Calculated properties

Q: What does DFT-LDA give for NbNi2Si2 (P4/mbm)?
A: The electronic density of states near the Fermi level (within about 0.2 eV) is 0.611 states/eV per atom.

Task: estimate the N12 result for NaVNiAs<sub>2</sub> (No. 119).
Answer: electronic density of states near the Fermi level (within about 0.2 eV) 0.494 states/eV per atom

Q: What does DFT (PBEsol) give for NbO (No. 221) (at 2.5 GPa)?
A: The electronic density of states near the Fermi level (within about 0.2 eV) is 0.374 states/eV per atom, the direction-averaged Drude plasma frequency is 5.633 eV and the mean ρ<sub>0</sub> × λ over crystal directions is 9.918 10⁻¹⁶ Ω m².

Task: estimate the HSE12s+SOC result for L10 VPt (-2% biaxial strain in the (001) plane).
Answer: electronic density of states near the Fermi level (within about 0.2 eV) 0.421 states/eV per atom, mean magnitude of the group velocity on the Fermi surface 7.023 10⁵ m/s, strain energy 21.32 meV/atom and half-trace of the in-plane stress tensor (compression negative) -13.46 GPa

Q: What does DFT-LDA give for V3CN2 (Immm)?
A: The electronic density of states near the Fermi level (within about 0.2 eV) is 0.721 states/eV per atom.

Q: What does DFT-LDA give for GaSb4P2As3 (I-4m2)?
A: The electronic density of states near the Fermi level (within about 0.2 eV) is 0.338 states/eV per atom.

Task: estimate the r2SCAN meta-GGA result for Zr<sub>3</sub>ScAg<sub>4</sub> (No. 107).
Answer: electronic density of states near the Fermi level (within about 0.2 eV) 0.603 states/eV per atom

Q: What does TM give for AuPd<sub>2</sub> (No. 71)?
A: The electronic density of states near the Fermi level (within about 0.2 eV) is 1.442 states/eV per atom and the mean magnitude of the group velocity on the Fermi surface is 2.754 10⁵ m/s.

Q: What does r2SCAN+SOC give for TaMoB<sub>2</sub> (No. 38)?
A: The electronic density of states near the Fermi level (within about 0.2 eV) is 0.360 states/eV per atom and the mean magnitude of the group velocity on the Fermi surface is 5.754 10⁵ m/s.

Q: What does HSE06 hybrid DFT give for BaSrAuZn (R3m)?
A: The electronic density of states near the Fermi level (within about 0.2 eV) is 0.715 states/eV per atom and the mean magnitude of the group velocity on the Fermi surface is 4.722 10⁵ m/s.

Task: estimate the r2SCAN+rVV10 result for C15 TiCo2 (Fd-3m).
Answer: electronic density of states near the Fermi level (within about 0.2 eV) 1.339 states/eV per atom

Q: What does OFR2 give for W<sub>7</sub>Ir (No. 200) (remark: doubtful)?
A: The electronic density of states near the Fermi level (within about 0.2 eV) is 0.639 states/eV per atom.

Task: estimate the WC result for CaLiIn<sub>5</sub> (No. 123).
Answer: electronic density of states near the Fermi level (within about 0.2 eV) 0.488 states/eV per atom

Task: estimate the SCAN+rVV10 result for ZrNiCuIn (F-43m).
Answer: electronic density of states near the Fermi level (within about 0.2 eV) 0.393 states/eV per atom and mean magnitude of the group velocity on the Fermi surface 4.227 10⁵ m/s

Task: estimate the DFT (PBEsol) result for CaLaAuCu (No. 216).
Answer: electronic density of states near the Fermi level (within about 0.2 eV) 0.688 states/eV per atom, mean magnitude of the group velocity on the Fermi surface 4.628 10⁵ m/s, arithmetic mean of the Voigt and Reuss shear moduli 24.24 GPa, Hill-averaged Young's modulus 64.39 GPa, second-order elastic constant C<sub>11</sub> 90.97 GPa and second-order elastic constant C<sub>12</sub> 48.31 GPa

Q: What does DFT-LDA give for Zr<sub>2</sub>RuN<sub>3</sub> (No. 164)?
A: The electronic density of states near the Fermi level (within about 0.2 eV) is 0.315 states/eV per atom.

Q: What does HISS give for anti-NiAs-type NbN (+0.75% uniaxial strain along [1-100])?
A: The electronic density of states near the Fermi level (within about 0.2 eV) is 0.114 states/eV per atom, the strain energy is 1.140 meV/atom and the σ (uniaxial, tension positive) is 4.633 GPa.

Task: estimate the MGGAC result for BaInAlGe2 (P3m1).
Answer: electronic density of states near the Fermi level (within about 0.2 eV) 0.033 states/eV per atom

Task: estimate the DFT (PBEsol) result for Mn2OsAl3 (P4/mmm).
Answer: electronic density of states near the Fermi level (within about 0.2 eV) 0.825 states/eV per atom, spin polarization P close to the Fermi level -66.34 %, arithmetic mean of the Voigt and Reuss shear moduli 70.79 GPa, Hill-averaged Young's modulus 186.3 GPa, second-order elastic constant C<sub>11</sub> 211.4 GPa and second-order elastic constant C<sub>12</sub> 135.9 GPa

Task: estimate the r2SCAN meta-GGA result for Hf<sub>2</sub>MnN (No. 63).
Answer: electronic density of states near the Fermi level (within about 0.2 eV) 0.407 states/eV per atom, spin polarization P close to the Fermi level -16.99 % and largest local magnetic moment (spin contribution) 3.871 μ_B

Task: estimate the HSE06 hybrid DFT result for ScNiSn (No. 186).
Answer: electronic density of states near the Fermi level (within about 0.2 eV) 0.730 states/eV per atom

Q: What does MS-PBEl give for TiMnPb (P63/mmc) (remark: doubtful)?
A: The electronic density of states near the Fermi level (within about 0.2 eV) is 0.557 states/eV per atom, the spin polarization P close to the Fermi level is -25.29 % and the largest local magnetic moment (spin contribution) is 3.694 μ_B.

Task: estimate the rev-vdW-DF2 result for Nb<sub>4</sub>ZnSiC<sub>2</sub> (No. 187) (on the lattice of Nb4ZnAlC2).
Answer: electronic density of states near the Fermi level (within about 0.2 eV) 0.514 states/eV per atom

Q: What does HSE12s give for LiScCuAl (F-43m)?
A: The electronic density of states near the Fermi level (within about 0.2 eV) is 0.147 states/eV per atom, the arithmetic mean of the Voigt and Reuss shear moduli is 64.14 GPa, the Hill-averaged Young's modulus is 151.3 GPa, the second-order elastic constant C<sub>11</sub> is 137.4 GPa, the second-order elastic constant C<sub>12</sub> is 49.39 GPa and the second-order elastic constant C<sub>44</sub> is 82.58 GPa.